{"compound": "the aqueous reaction H3PO4 + GeH2(OH)(SiH3) → H2O + P(O)(OH)2(OGeH2SiH3)", "system": "undissociated molecules at 1 mol/L in pure water, no explicit solvent", "method": "ωB97M-V/C-PCM//B3LYP-D4", "remark": "checked against only a few measurements", "Gibbs free energy of reaction at 25 °C [kJ mol⁻¹]": -11.0}
{"compound": "SiF3(OS(O)2(OH)) → SiF3(OP(O)(OH)2) step in water (H3PO4 consumed, H2SO4 produced)", "system": "pure water as a continuum only, non-dissociated solutes at 1 mol/L", "method": "DLPNO-CCSD(T)/CBS//B3LYP-D4 plus ωB97M-V/SMD solvation", "remark": "checked against only a few measurements", "Gibbs free energy of reaction at 25 °C [kJ mol⁻¹]": -25.6}
{"compound": "aqueous reaction H2O + H8O7Si5 (SMILES O[Si]12O[SiH2]O[SiH](O[SiH2]O1)O[SiH2]O2) → H10O8Si5 (SMILES O[SiH2]O[SiH]1O[SiH2]O[Si](O)(O)O[SiH2]O1)", "system": "pure water as a continuum only, non-dissociated solutes at 1 mol/L", "method": "LC-ωPBE-D3(BJ)/SMD//B3LYP-D4", "remark": "checked against only a few measurements", "Gibbs free energy of reaction at 25 °C [kJ mol⁻¹]": 19.3}
{"compound": "the aqueous reaction HF + SiF(NHSiH3)3 → SiF2(NHSiH3)2 + SiH3(NH2)", "system": "undissociated molecules at 1 mol/L in pure water, no explicit solvent", "method": "PBE0-D3(BJ)/SMD//B3LYP-D4", "remark": "checked against only a few measurements; the continuum hydrates HF too weakly", "Gibbs free energy of reaction at 25 °C [kJ mol⁻¹]": -61.6}
{"compound": "the aqueous reaction HF + In(OH)2(AsH2)(H2O) → AsH3 + InF(OH)2(H2O)", "system": "undissociated molecules at 1 mol/L in pure water, no explicit solvent", "method": "LC-ωPBE-D3(BJ)/SMD//B3LYP-D4", "remark": "checked against only a few measurements; the continuum hydrates HF too weakly", "Gibbs free energy of reaction at 25 °C [kJ mol⁻¹]": -8.7}
{"compound": "the aqueous reaction H2O + SiCl2(OH)2 → HCl + SiCl(OH)3", "system": "undissociated molecules at 1 mol/L in pure water, no explicit solvent", "method": "DLPNO-CCSD(T)/CBS//B3LYP-D4 plus ωB97M-V/SMD solvation", "remark": "checked against only a few measurements", "Gibbs free energy of reaction at 25 °C [kJ mol⁻¹]": -17.0}
{"compound": "aqueous NH3 + Ta(O)(OH)2(OTa(O)(OH)2) reaction that gives Ta(O)(OH)2(NH2) + Ta(O)(OH)3", "system": "pure water as a continuum only, non-dissociated solutes at 1 mol/L", "method": "PBE0-D3(BJ)/SMD//B3LYP-D4", "remark": "checked against only a few measurements", "Gibbs free energy of reaction at 25 °C [kJ mol⁻¹]": 58.4}
{"compound": "the aqueous reaction HCl + Zn(OH)(OIn(OH)2(H2O))(H2O)2 → InCl(OH)2(H2O) + Zn(OH)2(H2O)2", "system": "undissociated molecules at 1 mol/L in pure water, no explicit solvent", "method": "ωB97M-V/SMD//B3LYP-D4", "remark": "checked against only a few measurements", "Gibbs free energy of reaction at 25 °C [kJ mol⁻¹]": -31.6, "ΔE_rxn (electronic) [kJ mol⁻¹]": -6.1}
{"compound": "the aqueous reaction SiF2(SiH3)2 + S(O)2(OH)(OOH) → SiF2(SiH3)(OSiH3) + H2SO4", "system": "undissociated molecules at 1 mol/L in pure water, no explicit solvent", "method": "PBE0-D3(BJ)/SMD//B3LYP-D4", "remark": "checked against only a few measurements", "Gibbs free energy of reaction at 25 °C [kJ mol⁻¹]": -545.6}
{"compound": "H3PO4 + Si(OSiH3)4 → Si(OSiH3)3(OP(O)(OH)2) + SiH3(OH) in water", "system": "pure water as a continuum only, non-dissociated solutes at 1 mol/L", "method": "PBE0-D3(BJ)/SMD//B3LYP-D4", "remark": "checked against only a few measurements", "Gibbs free energy of reaction at 25 °C [kJ mol⁻¹]": 15.1}
{"compound": "aqueous HF + Sn(OH)2(CH3)(OSn(OH)3) reaction that gives Sn(OH)3(CH3) + SnF(OH)3", "system": "pure water as a continuum only, non-dissociated solutes at 1 mol/L", "method": "PBE0-D3(BJ)/SMD//B3LYP-D4", "remark": "checked against only a few measurements; the continuum hydrates HF too weakly", "Gibbs free energy of reaction at 25 °C [kJ mol⁻¹]": -28.5}
{"compound": "reaction between HF and Zn(OH)(OZn(OH)(H2O)2)(H2O)2 in water yielding ZnF(OH)(H2O)2 and Zn(OH)2(H2O)2", "system": "pure water as a continuum only, non-dissociated solutes at 1 mol/L", "method": "LC-ωPBE-D3(BJ)/SMD//B3LYP-D4", "remark": "checked against only a few measurements; the continuum hydrates HF too weakly", "Gibbs free energy of reaction at 25 °C [kJ mol⁻¹]": 1.1}
{"compound": "reaction HF + SiF(OH)(SiH3)2 → SiF2(OH)(SiH3) + SiH4 in aqueous solution", "system": "pure water as a continuum only, non-dissociated solutes at 1 mol/L", "method": "PBE0-D3(BJ)/SMD//B3LYP-D4", "remark": "checked against only a few measurements; the continuum hydrates HF too weakly", "Gibbs free energy of reaction at 25 °C [kJ mol⁻¹]": -139.0}
{"compound": "Si(OH)3(OB(OH)2) → Si(OH)3(OP(O)(OH)2) step in water (H3PO4 consumed, B(OH)3 produced)", "system": "pure water as a continuum only, non-dissociated solutes at 1 mol/L", "method": "ωB97M-V/SMD//B3LYP-D4", "remark": "checked against only a few measurements", "Gibbs free energy of reaction at 25 °C [kJ mol⁻¹]": -3.1, "ΔE_rxn (electronic) [kJ mol⁻¹]": -7.0}
{"compound": "the aqueous reaction HF + GeH(GeH3)2(SiH3) → GeHF(GeH3)(SiH3) + GeH4", "system": "undissociated molecules at 1 mol/L in pure water, no explicit solvent", "method": "ωB97M-V/C-PCM//B3LYP-D4", "remark": "checked against only a few measurements", "Gibbs free energy of reaction at 25 °C [kJ mol⁻¹]": -11.3}
{"compound": "the aqueous reaction H3PO4 + InCl2(AsH2)(H2O) → P(O)(OH)2(OInCl2(H2O)) + AsH3", "system": "undissociated molecules at 1 mol/L in pure water, no explicit solvent", "method": "r²SCAN-D4/SMD//B3LYP-D4", "remark": "checked against only a few measurements", "Gibbs free energy of reaction at 25 °C [kJ mol⁻¹]": 11.9}
{"compound": "reaction CH3C(O)OOH + SiH(OH)2(SiH3) → CH3COOH + SiH(OH)2(OSiH3) in aqueous solution", "system": "pure water as a continuum only, non-dissociated solutes at 1 mol/L", "method": "ωB97M-V/SMD//B3LYP-D4", "remark": "checked against only a few measurements", "Gibbs free energy of reaction at 25 °C [kJ mol⁻¹]": -552.6, "ΔE_rxn (electronic) [kJ mol⁻¹]": -562.1}
{"compound": "reaction H2O + SiH(OH)(SiH3)(OSiH3) → Si(OH)2(SiH3)(OSiH3) + H2 in aqueous solution", "system": "pure water as a continuum only, non-dissociated solutes at 1 mol/L", "method": "ωB97M-V/C-PCM//B3LYP-D4", "remark": "checked against only a few measurements", "Gibbs free energy of reaction at 25 °C [kJ mol⁻¹]": -100.3}
{"compound": "aqueous reaction H2O2 + [Si(OH)3(OIn(OH)3)]⁻ → [In(OH)3(OOH)]⁻ + Si(OH)4", "system": "pure water as a continuum only, non-dissociated solutes at 1 mol/L", "method": "PBE0-D3(BJ)/SMD//B3LYP-D4", "remark": "checked against only a few measurements", "Gibbs free energy of reaction at 25 °C [kJ mol⁻¹]": 25.5}
{"compound": "reaction HF + SiH2(OH)(SiH2OH) → SiH2F(OH) + SiH3(OH) in aqueous solution", "system": "pure water as a continuum only, non-dissociated solutes at 1 mol/L", "method": "r²SCAN-D4/SMD//B3LYP-D4", "remark": "checked against only a few measurements; the continuum hydrates HF too weakly", "Gibbs free energy of reaction at 25 °C [kJ mol⁻¹]": -157.0}
{"compound": "reaction HF + SiH2(OH)(AsH2) → SiH2F(OH) + AsH3 in aqueous solution", "system": "pure water as a continuum only, non-dissociated solutes at 1 mol/L", "method": "ωB97M-V/C-PCM//B3LYP-D4", "remark": "checked against only a few measurements", "Gibbs free energy of reaction at 25 °C [kJ mol⁻¹]": -118.5}
{"compound": "reaction SiH2(CH3)(SiH2OH) + HF → SiH3(CH3) + SiH2F(OH) in aqueous solution", "system": "pure water as a continuum only, non-dissociated solutes at 1 mol/L", "method": "r²SCAN-D4/SMD//B3LYP-D4", "remark": "checked against only a few measurements; the continuum hydrates HF too weakly", "Gibbs free energy of reaction at 25 °C [kJ mol⁻¹]": -150.8}
{"compound": "reaction SiH(OH)(NH2)(SiH3) + H2O2 → Si(OH)2(NH2)(SiH3) + H2O in aqueous solution", "system": "pure water as a continuum only, non-dissociated solutes at 1 mol/L", "method": "ωB97M-V/C-PCM//B3LYP-D4", "remark": "checked against only a few measurements", "Gibbs free energy of reaction at 25 °C [kJ mol⁻¹]": -441.4}
{"compound": "reaction between NH2OH and In(OH)2(OIn(OH)2(H2O))(H2O) in water yielding In(OH)2(ONH2)(H2O) and In(OH)3(H2O)", "system": "pure water as a continuum only, non-dissociated solutes at 1 mol/L", "method": "r²SCAN-D4/SMD//B3LYP-D4", "remark": "checked against only a few measurements", "Gibbs free energy of reaction at 25 °C [kJ mol⁻¹]": 20.6}
{"compound": "reaction HF + Zr(OH)3(OZrF3) → ZrF4 + Zr(OH)4 in aqueous solution", "system": "pure water as a continuum only, non-dissociated solutes at 1 mol/L", "method": "PBE0-D3(BJ)/SMD//B3LYP-D4", "remark": "checked against only a few measurements; the continuum hydrates HF too weakly", "Gibbs free energy of reaction at 25 °C [kJ mol⁻¹]": -28.5}
{"compound": "reaction HF + Si(GeH3)(SiH3)2(SiH2OH) → SiH2F(OH) + SiH(GeH3)(SiH3)2 in aqueous solution", "system": "pure water as a continuum only, non-dissociated solutes at 1 mol/L", "method": "ωB97M-V/SMD//B3LYP-D4", "remark": "checked against only a few measurements; the continuum hydrates HF too weakly", "Gibbs free energy of reaction at 25 °C [kJ mol⁻¹]": -137.3, "ΔE_rxn (electronic) [kJ mol⁻¹]": -127.2}
{"compound": "reaction HF + SiH2(OH)(SiH3) → SiH2F(OH) + SiH4 in aqueous solution", "system": "pure water as a continuum only, non-dissociated solutes at 1 mol/L", "method": "ωB97M-V/SMD//B3LYP-D4", "remark": "checked against only a few measurements; the continuum hydrates HF too weakly", "Gibbs free energy of reaction at 25 °C [kJ mol⁻¹]": -153.3, "ΔE_rxn (electronic) [kJ mol⁻¹]": -148.9}
{"compound": "the aqueous reaction H2O2 + GeH2(OH)(SiH3) → H2O + GeH(OH)2(SiH3)", "system": "undissociated molecules at 1 mol/L in pure water, no explicit solvent", "method": "DLPNO-CCSD(T)/CBS//B3LYP-D4 plus ωB97M-V/SMD solvation", "remark": "checked against only a few measurements", "Gibbs free energy of reaction at 25 °C [kJ mol⁻¹]": -385.5}
{"compound": "the aqueous reaction CH3C(O)OOH + H14Si9 (SMILES [SiH2]1[SiH]2[SiH2][SiH]3[SiH2][SiH]1[SiH2][SiH]3[SiH2]2) → CH3COOH + H14OSi9 (SMILES O1[SiH]2[SiH2][SiH]3[SiH2][SiH]1[SiH2][SiH]([SiH2]2)[SiH2]3)", "system": "undissociated molecules at 1 mol/L in pure water, no explicit solvent", "method": "ωB97M-V/SMD//B3LYP-D4", "remark": "checked against only a few measurements", "Gibbs free energy of reaction at 25 °C [kJ mol⁻¹]": -473.5, "ΔE_rxn (electronic) [kJ mol⁻¹]": -480.5}
{"compound": "aqueous NH3 + Mo(O)2(OH)(OMo(O)2(OH)) reaction that gives Mo(O)2(OH)(NH2) + Mo(O)2(OH)2", "system": "pure water as a continuum only, non-dissociated solutes at 1 mol/L", "method": "LC-ωPBE-D3(BJ)/SMD//B3LYP-D4", "remark": "checked against only a few measurements", "Gibbs free energy of reaction at 25 °C [kJ mol⁻¹]": 3.3}
{"compound": "the aqueous reaction SiF(SiH3)3 + H2O2 → HF + Si(OOH)(SiH3)3", "system": "undissociated molecules at 1 mol/L in pure water, no explicit solvent", "method": "LC-ωPBE-D3(BJ)/SMD//B3LYP-D4", "remark": "checked against only a few measurements; the continuum hydrates HF too weakly", "Gibbs free energy of reaction at 25 °C [kJ mol⁻¹]": 46.6}
{"compound": "reaction H3PO4 + SiH3(OSiH3) → P(O)(OH)2(OSiH3) + SiH3(OH) in aqueous solution", "system": "pure water as a continuum only, non-dissociated solutes at 1 mol/L", "method": "ωB97M-V/SMD//B3LYP-D4", "remark": "checked against only a few measurements", "Gibbs free energy of reaction at 25 °C [kJ mol⁻¹]": 8.7, "ΔE_rxn (electronic) [kJ mol⁻¹]": 6.1}